We ran r²SCAN+rVV10 on BeLiNiSi [F-43m, No. 216] and found that its shear modulus is 81 GPa and its Young's modulus is 203 GPa.